Simulation summary

monoclinic RuNiSi₄ in C2/m / DFT (PBE) / lattice parameter a 12.56 Å / cell parameter along the b axis 3.841 Å / c-axis lattice parameter 7.011 Å / mass per unit volume 5.369 g/cm^3 / mean nearest-neighbour (NN) spacing 2.347 Å / β (conventional cell) 95.41 degrees
β-Si3N4 in P63/m, neutral Li interstitial, 28-atom cell, Si-rich / SevenNet-l3i5 (machine-learned potential) / E_form -0.49 eV
hexagonal boron nitride in P6̄m2, sheet, 2 monolayers / vdW-DF-cx (remark: doubtful) / ionization potential 5.98 eV
SiO2 in P21, (100) surface, 8.7 Å film / revTPSS (remark: doubtful: it includes the strain energy of another functional's geometry) / γ_surf 1.10 J m⁻²; vs experiment: SiO2 (amorphous): mean surface energy 0.259 J/m² (296 K, heat of solution)
hexagonal Ni₂AsSb in P6̄m2 / DFT (PBE) / lattice parameter a 3.815 Å / c-axis lattice parameter 5.113 Å
ZrTiSi2 in Pmn21, (100) surface, 7.5 Å film / DFT (PBEsol) / electronic density of states near the Fermi level (within about 0.2 eV) 0.608 states/eV per atom
mercury selenide, (110) film, t ≈ 9 Å, outermost Se atoms replaced with Te / LDA+SOC / electron affinity (EA) 4.54 eV
monoclinic TiSn₃S₆Se₂ in Cm, point defect S_Se⁰ (next to 3 Sn), 24-site supercell / DFT (PBE) / computed widest band gap in the vicinity of the Fermi level 0.340 eV / computed occupied-unoccupied gap 0.340 eV
tetragonal BaSr₂Sc₂S₆ in I4mm / DFT (PBE) / electron band mass 1.04 m0
orthorhombic Pt₂Pd₂Al₃Zn in Fmm2 / DFT (PBEsol) / formation enthalpy -0.84 eV atom⁻¹
rock-salt barium oxide, point defect V_O⁰, 32-atom supercell, Ba-rich conditions / r2SCAN meta-GGA / E_form 0.64 eV
orthorhombic Hf₂ZrVN₄ in Cmmm / HSE06 hybrid DFT / magnetic moment per atom 0.23 μB/atom